monoclinic zirconium(IV) oxide [P21/c], yttrium–chlorine complex (Y_Zr–Cl_O), charge -1, spin 1/2, on the O site with 3 Zr at a mean 2.09 Å, about C1 symmetry, nucleus: Zr with 6 O at 2.09 to 2.29 Å and 1 Cl at 2.46 Å, with the most spin by DD-PBE0 on HSE06 geometries => Voronoi spin population of the atom 0.387 electrons
m-hafnium(IV) oxide, strontium–niobium complex (Sr_Hf–Nb_Hf), charge -2, spin 1/2, about C1 symmetry, nucleus: Hf with 7 O at 2.05 to 2.24 Å, 3.39 Å from the atom with the most spin by DD-PBE0 on HSE06 geometries => Voronoi spin population of the atom 0.005 electrons
4H-carborundum [P63mc], magnesium–chlorine complex (Mg_Si–Cl_C), 4H polytype, charge 0, spin 1/2, on the hexagonal site of C and the quasi-cubic site of Si, about C1 symmetry, nucleus: Si with 4 C at 1.88 to 1.89 Å and 1 Si at 2.61 Å, 2.61 Å from the atom with the most spin by PBEsol on HSE06 geometries => Voronoi spin population of the atom 0.050 electrons
elemental silicon, rhodium interstitial, charge +1, spin 1, about Td symmetry, nucleus: Si with 4 Si at 2.36 to 2.40 Å and 1 Rh at 2.75 Å, 2.75 Å from the atom with the most spin, mean of 6 alike by PBEsol on HSE06 geometries (remark: not a gapped ground state in this method) => Voronoi spin population of the atom 0.028 electrons
hafnon (hafnium(IV) silicate), phosphorus–nitrogen complex (P_Si–N_O), charge -1, spin 1/2, about C1 symmetry, nucleus: Hf with 8 O at 2.17 to 2.30 Å, with the most spin by DD-PBE0 on HSE06 geometries (remark: this charge is never the stable one) => Voronoi spin population of the atom 0.669 electrons
aluminium nitride, hydrogen–yttrium complex (H_i–Y_Al), charge 0, spin 1/2, about Cs symmetry, nucleus: Y with 1 H at 2.15 Å and 5 N at 2.16 to 2.90 Å, part of the defect, 2.15 Å from the atom with the most spin by PBEsol on HSE06 geometries (remark: this charge is never the stable one) => Voronoi spin population of the atom 0.022 electrons
hafnium zirconate [Pc], tungsten–strontium complex (W_Hf–Sr_Hf), polar orthorhombic phase, Hf and Zr in alternate (001) planes, charge +1, spin 1/2, about C1 symmetry, nucleus: Hf with 7 O at 2.03 to 2.27 Å, 2.08 Å from the atom with the most spin by DD-PBE0 on HSE06 geometries (remark: this charge is never the stable one) => Voronoi spin population of the atom -0.013 electrons
hexagonal lanthanum sesquioxide, vacancy–silicon complex (Vac_O–Si_La), charge +2, spin 1/2, on the O site with 6 La at a mean 2.73 Å, about Cs symmetry, nucleus: La with 6 O at 2.33 to 2.66 Å, 3.85 Å from the atom with the most spin, mean of 2 alike by r2SCAN on HSE06 geometries => Voronoi spin population of the atom 0.153 electrons
germanium, hydrogen–vacancy complex (H_i–Vac_Ge), at the measured lattice, charge 0, spin 1/2, about Cs symmetry, nucleus: H with 1 Ge at 1.54 Å, part of the defect, 2.75 Å from the atom with the most spin by HSE06 (remark: probably depends on the cell's size; sensitive to the k-mesh) => Voronoi spin population of the atom 0.035 electrons
zinc-blende GaAs [F-43m], Si on As's site next to a vacancy of Ga, charge -1, spin 1/2, about Cs symmetry, nucleus: Ga with 4 As at 2.45 to 2.48 Å, 6.04 Å from the atom with the most spin, mean of 2 alike by r2SCAN on HSE06 geometries (remark: this charge is never the stable one) => Voronoi spin population of the atom 0.018 electrons
zinc-blende SiGe, mercury on the silicon site, an ordered alloy, charge +1, spin 3/2, about Td symmetry, nucleus: Si with 4 Ge at 2.38 to 2.40 Å, 3.96 Å from the atom with the most spin, mean of 12 alike by r2SCAN on HSE06 geometries (remark: the ground state is unsure; probably depends on the cell's size; sensitive to the k-mesh) => Voronoi spin population of the atom 0.033 electrons